First-principles data

formula  symmetry  system  theory  remark  result
carborundum  P6_3mc  S_C at the Si-core 90° Shockley partial in the basal plane, 4H polytype, Burgers vector 1/3⟨1-100⟩, line along ⟨11-20⟩, glide plane (0001), core structure: glide set, with the single-period reconstruction, one defect per 12.3 Å of line  dielectric-dependent r2SCAN hybrid on r2SCAN geometries  the same calculation in r2SCAN missed its lab check in Si  E_b to the dislocation (q = +2, E_b > 0 attractive) 1.34 eV
AlAs  F-43m  B on Al's site at the Al core of the 90° Shockley partial, Burgers vector 1/6⟨112⟩, line along ⟨110⟩, glide plane (111), core structure: glide set, with the double-period reconstruction, one defect per 16.1 Å of line  HSE06 on r2SCAN geometries  the same calculation in r2SCAN missed its lab check in Si  binding energy to the dislocation (positive = attractive) at a Fermi level 0.94 eV above the VBM 0.71 eV; binding energy to the dislocation (positive = attractive) at a Fermi level 1.68 eV above the VBM 0.59 eV
gallium monoarsenide  F-43m  Sb_As at the Ga core of the 90° Shockley partial dislocation, Burgers vector 1/6⟨112⟩, line along ⟨110⟩, glide plane (111), core structure: glide set, with the double-period reconstruction, one defect per 16.0 Å of line  dielectric-dependent r2SCAN hybrid on r2SCAN geometries  the same calculation in r2SCAN missed its lab check in Si  E_b to the dislocation (q = 0, E_b > 0 attractive) 0.43 eV
gallium(III) antimonide  F-43m  Ga-site Fe in the core of the 90° Ga-core Shockley partial, Burgers vector 1/6⟨112⟩, line along ⟨110⟩, glide plane (111), core structure: glide set, with the double-period reconstruction, one defect per 17.3 Å of line  dielectric-dependent r2SCAN hybrid on r2SCAN geometries  the same calculation in r2SCAN missed its lab check in Si; includes the potential of a charged line, which depends on the cell; an electronic state is unsure  E_b to the dislocation (q = -1, E_b > 0 attractive) 0.10 eV
germanium  Fd-3m  Mn replacing Ge at a full screw dislocation, Burgers vector 1/2⟨110⟩, line along ⟨110⟩, core structure: glide set, reconstructed with a double period, one defect per 16.1 Å of line  r2SCAN  this method missed its lab check in Si; the clean dislocation would itself be charged  binding energy to the dislocation, positive if they attract, Fermi level 48% of the way up the gap, charge -1 at the core and -2 in the bulk 1.14 eV
indium monophosphide  F-43m  In-site Mn in the core of the 90° In-core Shockley partial, Burgers vector 1/6⟨112⟩, line along ⟨110⟩, glide plane (111), core structure: glide set, with the double-period reconstruction, one defect per 16.7 Å of line  dielectric-dependent r2SCAN hybrid on r2SCAN geometries  the same calculation in r2SCAN missed its lab check in Si; includes the potential of a charged line, which depends on the cell  binding energy to the dislocation, positive if they attract, Fermi level 64% of the way up the gap, charge +1 at the core and -1 in the bulk 0.28 eV
GaP  F-43m  As on Ga's site at the Ga core of the perfect 60° dislocation, Burgers vector 1/2⟨110⟩, line along ⟨110⟩, glide plane (111), core structure: glide set, with a 5/7 ring and a single period, one defect per 15.4 Å of line  r2SCAN  this method missed its lab check in Si  binding energy to the dislocation (positive = attractive) at a Fermi level 0.22 eV above the VBM 2.02 eV; binding energy to the dislocation (positive = attractive) at a Fermi level 1.11 eV above the VBM 2.87 eV